Formula; Space group; System; Method; Remark; Result
rhombohedral LaAlO3; R-3c; Sr on La's site next to interstitial H, in its lowest form at each charge; DFT-HSE06; "rough, as the host's stress is far from linear; the supercell may bias an open shell's anisotropy; depends on the cell's size; not checked against measurements"; "defect level E(+1/0) − E_v, hydrostatic strain with ΔV/V₀ = -1.5% 0.120 eV; defect level E(+1/0) − E_v, hydrostatic strain with ΔV/V₀ = +1.5% 0.168 eV"
Au at a Σ = 19 (116)[1-10] symmetric tilt GB in body-centred cubic Mo; -; most energetically favourable interstice, solute density of one atom per 0.61 nm²; DFT-r2SCAN; this method missed its lab check; segregation energy ΔE_seg from a bulk Mo substitutional site (negative if bound) -1.20 eV
tetragonal copper dialuminide; I4/mcm; defect pair of interstitial oxygen and off-center chlorine substituting for aluminum, θ phase structure, 96-site supercell; DFT-r2SCAN; "not checked against measurements; the lone Cl has another site of nearly the same energy; may include binding to the vacancy beside Cl"; binding energy E_b in the most energetically favorable arrangement identified (positive values indicate attraction) 0.299 eV
amorphous gallium zinc oxide with an atomic Ga:Zn ratio of 2:1; -; H on metal at an O vacancy holding one H (charge +1); DFT-r2SCAN; "such values missed their lab check, which had only other elements; a learned potential made the glass; some sites include a lasting rearrangement of the glass"; "avg. absolute ²H QCC (C_Q, 25 sites) 0.072 MHz; lower end of the range of ²H C_Q magnitudes at 25 sites 0.053 MHz; max abs(C_Q) for ²H over 25 sites 0.095 MHz; standard deviation (1σ) of the magnitude of the ²H quadrupolar coupling constant C_Q over 25 sites 0.009 MHz; site-averaged ²H quadrupolar coupling magnitude abs(C_Q) over 6 sites bonded to 1 Ga 0.071 MHz; site-averaged ²H quadrupolar coupling magnitude abs(C_Q) over 8 sites bonded to 2 Ga 0.070 MHz"
self-trapped holes (a peroxide at charge +2) in amorphous In-Zn oxide (In:Zn = 5:1); -; on atoms within a few Å of an O site at the top of the valence band, originally bonded to Zn at 1.94 Å, In at 2.08 Å, In at 2.11 Å, Zn at 2.18 Å; HISS; "a learned potential made the glass; not checked against measurements, and a related check on crystals missed; one site in one model"; "transition level ε(2+/0) measured down from the CBM 0.73 eV; transition level ε(2+/0) measured from the VBM 2.10 eV"
beta-trisilicon tetranitride; -; complex of Mg at the Si position and C at the N position, charge 0, spin 1/2, on the N site with 3 Si at a mean 1.73 Å, about C1 symmetry, nucleus: Si with 4 N at 1.63 to 1.99 Å, 2.9 Å from the atom with the most spin; r2SCAN on HSE06 geometries; -; spin density integrated over the atom's Voronoi cell 0.021 electrons
4H-carborundum; -; complex of Ti at the Si position and Ge at the Si position, 4H polytype, charge 0, on the Si site with 4 C at 1.89 to 1.90 Å and the Si site with 4 C at 1.88 to 1.89 Å, atom: C with 2 Si at 1.86 Å, 1 Ge at 1.95 Å and 1 Ti at 2.01 Å, 2.0 Å from the defect; HSE06 ΔSCF on r2SCAN geometries; such values missed their lab check; "C 1s core-level shift relative to the same site in the perfect crystal -0.36 eV; C 1s BE shift referenced to the mean over C sites in the pristine host -0.33 eV"
homogeneous gas-phase protolytic reaction between GeCl₂(OH)₂ and H₂O producing GeCl(OH)₃ and HCl; -; -; transition-state theory with Eckart tunneling on ωB97M-V//ωB97X-D3(BJ); "this method missed its lab check on rates; part of the path wasn't followed, so the barrier may be higher"; "log10(k_∞/cm³ molecule⁻¹ s⁻¹) at 100 °C -21.7; log10(k_∞/cm³ molecule⁻¹ s⁻¹) at 200 °C -20.2; log10(k_∞/cm³ molecule⁻¹ s⁻¹) at 300 °C -19.2; log10(k_∞/cm³ molecule⁻¹ s⁻¹) at 400 °C -18.5"
Ni substituting for one Si atom in the top layer of the Co/Si-terminated CoSi₂(110) surface; -; Ni displaced from the lattice site after relaxation; r2SCAN+rVV10 on rescaled rev-vdW-DF2 geometries; "the same calculation in rev-vdW-DF2 missed its lab check on pure metals; metastable, as the impurity lies lower away from the site"; "E_sub (Ni replacing Si, vs. solid Si and FM solid Ni) 0.64 eV; ΔE_seg (this site minus the equivalent site at 3.8 Å depth) -0.57 eV"
amorphous In-Ga oxide (In:Ga = 1:5); -; "O atom (bonded to 3 Ga; 3.08 Å from the defect) at an O vacancy holding one H (charge -1; as H on metal; the missing O was bonded to 4 Ga; nearest metals Ga at 1.4 Å, Ga at 1.8 Å, Ga at 2.3 Å, Ga at 2.5 Å and Ga at 3.3 Å)"; DFT-r2SCAN; "not checked against measurements; a learned potential made the glass; it may ionize in a larger cell; metals trap two of the electrons, and in HSE06 such forms are almost never as stable as charge +1; without the cell's charged background, about 0.2 eV higher per unit of positive charge; with the core hole its sign may differ"; "O 1s XPS binding energy shift (initial-state approximation) referenced to the mean of all O sites in the defect-free film 0.23 eV; initial-state O 1s core-level binding energy shift relative to the same atom in the defect-free structure -0.32 eV"
ZrB₂ (zirconium boride); P6/mmm, hexagonal; Rh diffusion via vacancies, substitutional on the Zr site, paired with a Zr vacancy, chemical potentials limited by the elemental phases or spontaneous vacancy formation, competing compounds neglected; PBEsol on r2SCAN geometries; "the same calculation in r2SCAN missed its lab check; may not be converged with the cell's size; diffusion in real samples may be far faster"; "Q with thermal equilibrium vacancies (Zr-rich limit) 10.09 eV; Q with thermal equilibrium vacancies (B-rich limit) 6.85 eV"
Al1 Sc1; Pm-3m, cubic; freestanding nanowire (growth direction [100], diameter 0.6 nm), 5 atoms per unit cell, composition Al₃Sc₂, T = 300 K, transport along the wire axis; DFT-r2SCAN; "not checked against measurements; magnetic here, unlike the bulk, perhaps spuriously; functionals differ widely on its moments; another spin state competes; very sensitive to the Fermi level"; "Sharvin conductance 1.10 G₀; ballistic Landauer conductance per cross-sectional area G/A 0.300 ×10¹⁵ S/m²; ballistic conductance per area normalized to the bulk value 0.791; ratio of electrical conductivity to that of the bulk for a common constant relaxation time 0.787; majority-spin fraction of the ballistic conductance 48 %"
BN (boron nitride); F-43m, cubic; Pt at the B position; DFT-HSE06; -; "distance between Pt and its nearest neighbor N in the -1 charge state 1.91 Å; distance of the Pt atom from the lattice site, charge -1 0.11 Å; distance between Pt and its nearest neighbor N in the -2 charge state 1.93 Å; distance of the Pt atom from the lattice site, charge -2 0.03 Å; distance between Pt and its nearest neighbor N in the -3 charge state 1.95 Å; distance of the Pt atom from the lattice site, charge -3 0.02 Å"
diamond-cubic Ge; Fd-3m; Bi on Ge's site next to C on Ge's site, at the measured lattice, charge 0, spin 1/2, about C3v symmetry; DD-PBE0 on HSE06 geometries; -; "spin population summed over all Bi atoms 0.06 electrons; spin population summed over all C atoms 0.29 electrons; spin population summed over all Ge atoms 0.65 electrons"
reaction HF + Ti(OH)₃(NHTiF₃) → TiF₄ + Ti(OH)₃(NH₂) in aqueous solution; -; 1 mol dm⁻³ in pure water, undissociated forms, no explicit solvent; LC-ωPBE-D3(BJ)/SMD//B3LYP-D4; "checked against only a few measurements; the continuum hydrates HF too weakly"; G(products) − G(reactants) at 25 °C -122.1 kJ/mol
clean Si₀.₂₅Ge₀.₇₅(001) (2 × 1); -; band of the antisymmetric Si-H stretch of SiH3 bonded to Si (one mode per cell) at the reacting site after the step SiH4(g) → SiH3* + H* (at the two atoms of one dimer (bare Si and bare Si)), computational cell 2.5 nm² in area; DFT-PBEsol; "not checked against measurements; the product may have lower forms"; IR intensity per cell with the field normal to the surface 0.4 km/mol